- diffusion of the pair of substitutional B and a vacancy on Si sites in bulk C11b WSi2: DFT (r2SCAN) (remark: not checked against measurements) migration energy 0.70 eV
- TaC (Fm-3m), Hf migration by the vacancy mechanism, on Ta's site, paired with a vacancy of Ta: DFT (r2SCAN) (remark: not checked against measurements; activation energies built on it missed their lab check) Em (3D) 5.55 eV, maximum saddle-point energy of the dopant-moving jumps, with the lowest dopant–vacancy pair as zero 5.55 eV
- diffusion of the O interstitial or interstitialcy along the Σ5 (210)[001] symmetric tilt grain boundary in rock-salt TiN: DFT-PBEsol (remark: not checked against measurements) [001] migration barrier 0.59 eV, [12̄0] migration barrier 2.74 eV, minimum migration barrier over directions, relative to the bulk value -0.25 eV, migration barrier in the easiest direction minus the bulk's, plus the segregation energy -5.47 eV
- NbSi2 (P6222), Ga migration by the vacancy mechanism, on Si's site, paired with a vacancy of Si: PBEsol on r2SCAN geometries (remark: not checked against measurements; activation energies built on it missed their lab check) barrier to migration parallel to the (001) plane 0.77 eV, upper bound on the migration barrier for three-dimensional diffusion 0.86 eV, maximum saddle-point energy of the dopant-moving jumps, with the lowest dopant–vacancy pair as zero 0.63 eV
- indium phosphide, diffusion of In-site Fe via In vacancies, path: the lowest for long-range travel, charge -3: DFT-PBEsol migration barrier 1.35 eV
- rhombohedral LaAlO3 (R-3c), F migration by the interstitial mechanism, path: the lowest for long-range travel within one plane, charge +1: DFT-PBEsol (remark: depends on the cell's size; not checked against measurements) migration barrier 2.03 eV
- Ta₂AlC (P6₃/mmc, No. 194), vacancy-mediated Bi diffusion, on the Al sublattice, in a pair with one Al vacancy: PBEsol on r2SCAN geometries (remark: not checked against measurements; activation energies built on it missed their lab check) barrier to migration parallel to the (001) plane 0.71 eV, maximum saddle-point energy of the dopant-moving jumps, with the lowest dopant–vacancy pair as zero 0.50 eV
- Ni₂Al₃ (P3̄m1, No. 164), vacancy-mediated Hf diffusion, initial configuration Hf on Ni site plus V(Ni), ground-state pair has Hf shifted to the Al site: optB86b-vdW on r2SCAN geometries (remark: not checked against measurements; an upper bound; activation energies built on it missed their lab check) barrier to migration parallel to the (001) plane 2.18 eV, upper bound on the migration barrier for three-dimensional diffusion 2.38 eV, maximum saddle-point energy of the dopant-moving jumps, with the lowest dopant–vacancy pair as zero 1.64 eV
- titanium silicon carbide (P6₃/mmc, No. 194), Cr hopping between interstitial positions: optB86b-vdW on r2SCAN geometries (remark: not checked against measurements) barrier to migration parallel to the (001) plane 1.06 eV, upper bound on the migration barrier for three-dimensional diffusion 5.56 eV, solution energy at the highest saddle point, relative to bulk Cr 3.08 eV
- diffusion of the pair of substitutional Co and a vacancy on Si sites in bulk C11b MoSi2: DFT (r2SCAN) (remark: not checked against measurements) migration energy 0.68 eV
- zirconium (P6₃/mmc, No. 194), vacancy-mediated Ir diffusion, on the Zr sublattice, in a pair with one Zr vacancy: RPBE on r2SCAN geometries (remark: not checked against measurements) barrier to migration parallel to the (001) plane 0.86 eV, upper bound on the migration barrier for three-dimensional diffusion 0.99 eV, maximum saddle-point energy of the dopant-moving jumps, with the lowest dopant–vacancy pair as zero 0.86 eV, binding energy of the solute–vacancy pair (positive values mean binding) 0.19 eV
- palladium silicide (P6̄2m, No. 189), Cd hopping between interstitial positions: DFT (r2SCAN) (remark: not checked against measurements; the whole cell distorts, so it may depend on the cell's size; a lower path may be missing) barrier to migration parallel to the (001) plane 3.80 eV, upper bound on the migration barrier for three-dimensional diffusion 3.99 eV, solution energy at the highest saddle point, relative to bulk Cd 4.44 eV
- diffusion of the pair of substitutional Mo and a vacancy on Si sites along the (011) twin boundary in MnP-type NiSi: DFT-PBEsol (remark: not checked against measurements; a path might leave an antisite behind) [100] migration barrier 1.82 eV, [011̄] migration barrier 1.71 eV, minimum migration barrier over directions, relative to the bulk value 0.34 eV, migration barrier in the easiest direction minus the bulk's, plus the segregation energy -0.32 eV
- Au (Fm-3m), Sb migration by the vacancy mechanism, on Au's site, paired with a vacancy of Au: RPBE on r2SCAN geometries (remark: not checked against measurements) Em (3D) 0.50 eV, maximum saddle-point energy of the dopant-moving jumps, with the lowest dopant–vacancy pair as zero 0.44 eV, binding energy of the solute–vacancy pair (positive values mean binding) 0.15 eV
- iridium monosilicide (Pnma, No. 62), W hopping between interstitial positions, lattice parameters b < a < c: DFT (r2SCAN) (remark: not checked against measurements) migration barrier Em (∥ [010]) 1.51 eV, barrier to migration parallel to the (100) plane 1.53 eV, Em (3D) 1.57 eV, solution energy at the highest saddle point, relative to bulk W 5.09 eV
- divanadium nitride (P3̄1m, No. 162), vacancy-mediated Na diffusion, substituting for V, as a complex with a vacant V site: RPBE on r2SCAN geometries (remark: not checked against measurements; activation energies built on it missed their lab check) Em (3D) 3.12 eV, maximum saddle-point energy of the dopant-moving jumps, with the lowest dopant–vacancy pair as zero 1.49 eV